First-principles data

crystal, space group, system, method, remark, result
B-niobia, -, In substituting for Nb, DD-RSH-CAM, further charges may be stable, transition level ε(0/-1) measured from the VBM 1.24 eV; transition level ε(0/-1) measured down from the CBM 3.66 eV; transition level ε(-1/-2) measured from the VBM 2.20 eV; transition level ε(-1/-2) measured down from the CBM 2.71 eV
rutile tin(IV) oxide, #136, Be substituting for Sn, DFT-HSE06, -, transition level ε(+2/+1) measured from the VBM 1.11 eV; transition level ε(+2/+1) measured down from the CBM 1.73 eV; transition level ε(-1/-2) measured from the VBM 1.52 eV; transition level ε(-1/-2) measured down from the CBM 1.32 eV
cesium telluride Cs₂Te₃, #36, "Sb substituting for Te, Wyckoff site 4a, x = 0, y = 0.28, z = 0.65", r2SCAN+rVV10 with HSE06 band edges, -, transition level ε(+1/0) measured from the VBM 0.25 eV; transition level ε(+1/0) measured down from the CBM 0.91 eV; transition level ε(0/-1) measured from the VBM 1.08 eV; transition level ε(0/-1) measured down from the CBM 0.08 eV
monoclinic hafnium dioxide, #14, S-Sr pair (S_O–Sr_Hf), DFT-r2SCAN, -, transition level ε(+2/0) measured from the VBM 1.28 eV; transition level ε(0/-2) measured from the VBM 1.82 eV